r2SCAN predicts that L12 La3In (Pm-3m) has an avg. spin mag. moment per La (own + induced) of 0.34 Bohr magnetons.
r2SCAN predicts that BaCa2MgAg4 (R-3m) has an enthalpy of formation of -0.21 eV/atom.
r2SCAN gives SrInIrO6 (P-31c) a bulk modulus B0 of 87 GPa.
r²SCAN+rVV10 gives C8H24O12Si8 (R-3) a NN H–C separation of 1.09 angstrom and a NN Si–O separation of 1.62 angstrom.